CaMg3H4As4 in No. 3 by TM -> energy of formation -0.34 eV per atom
Mo2TiTe6 in No. 148 by DFT (LDA) -> energy of formation -0.28 eV per atom
CsNaAg2Se2 in No. 164 by DFT-PBEsol -> energy of formation -0.63 eV per atom
Zr2ZnC in No. 166 by hybrid DFT (HSE06) (remark: doubtful: it includes the strain energy of another functional's geometry) -> energy of formation -0.67 eV per atom
Sr2SH2 in No. 139 by DFT-PBEsol -> energy of formation -1.17 eV per atom
Rh2GaGe in No. 225 by DFT-PBEsol -> energy of formation -0.52 eV per atom
CoAl2 in No. 225 by DFT (r2SCAN) -> energy of formation -0.20 eV per atom
MgPbSn2Te4 in No. 10 by DFT (LDA) (remark: doubtful: it includes the strain energy of another functional's geometry) -> energy of formation -0.39 eV per atom
Y6Cr2InN3 in C2/m by MACE-MPA-0 (machine-learned potential) (remark: not the ground state) -> energy of formation -0.65 eV per atom
Sc2GaP in No. 63 by DFT (r2SCAN) -> energy of formation -1.20 eV per atom
RhAsSe in Pca21 by PET-MAD-S 1.6 (machine-learned potential) -> energy of formation -0.67 eV per atom
MgZr2Rh in No. 99 by LAK (remark: doubtful: it includes the strain energy of another functional's geometry) -> energy of formation -0.41 eV per atom